Computed values

PBEsol+DMFT predicts that NaLi3Mn2Br4Cl4 [Pm] has a largest lasting moment of a d shell in the paramagnet of 4.872 μB and a largest instantaneous moment of a d shell of 4.885 μB. PBEsol+DMFT predicts that ScNi₂AsO₆ [R3] has a largest lasting moment of a d shell in the paramagnet of 1.878 μB and a largest instantaneous moment of a d shell of 1.917 μB. PBEsol+DMFT gives a neutral lanthanum antisite on the nickel site (site 1 of 3) in La₂Ni₄AgP₃ [P4̄m2] (30-atom cell) a largest lasting moment of a d shell in the paramagnet of 0.053 μB and a largest instantaneous moment of a d shell of 1.000 μB. PBEsol+DMFT gives MnTe [I4̄m2] a largest lasting moment of a d shell in the paramagnet of 4.750 μB and a largest instantaneous moment of a d shell of 4.776 μB. PBEsol+DMFT predicts that the Ti₂VC₃(100) surface [I4/mmm] (6.0 Å film) has a largest lasting moment of a d shell in the paramagnet of 0.204 μB, a largest instantaneous moment of a d shell of 1.740 μB and a mass enhancement of the quasiparticles of 1.138. PBEsol+DMFT gives WMn4Ru [F-43m] a largest lasting moment of a d shell in the paramagnet of 0.429 μB and a largest instantaneous moment of a d shell of 2.030 μB. PBEsol+DMFT predicts that CuCl₄ [C2/m] has a largest lasting moment of a d shell in the paramagnet of 0.790 μB and a largest instantaneous moment of a d shell of 0.896 μB. PBEsol+DMFT predicts that Re substituting for Mn in L12 Mn3Ge [Pm-3m] (1 in 24) has a largest lasting moment of a d shell in the paramagnet of 3.058 μB and a largest instantaneous moment of a d shell of 3.341 μB. PBEsol+DMFT predicts that the (110) surface of B2 RhGa [Pm-3m] (4.2 Å film) has a largest lasting moment of a d shell in the paramagnet of 0.069 μB, a largest instantaneous moment of a d shell of 1.173 μB and a mass enhancement of the quasiparticles of 1.106. PBEsol+DMFT gives a rubidium dopant on a barium site in Ba₂Nb₅O₉ [P4/mmm] (1 in 4) a largest lasting moment of a d shell in the paramagnet of 0.141 μB and a largest instantaneous moment of a d shell of 1.547 μB. PBEsol+DMFT gives L12 NbRu₃ a largest lasting moment of a d shell in the paramagnet of 0.156 μB and a largest instantaneous moment of a d shell of 1.703 μB. PBEsol+DMFT predicts that CoPd₈ [I4/mmm] has a largest lasting moment of a d shell in the paramagnet of 1.930 μB and a largest instantaneous moment of a d shell of 2.022 μB.